Calculated properties

- Au in Fm-3m, neutral N interstitial, 27-atom cell, from the pure elements: rVV10 (remark: doubtful: it includes the strain energy of another functional's geometry) energy of formation 4.3 eV
- SrLi4P2 in #166, (10-10)-oriented surface, 6.1-Å-thick slab: PBE0@PBE calculated minimum vertical band gap 1.346 eV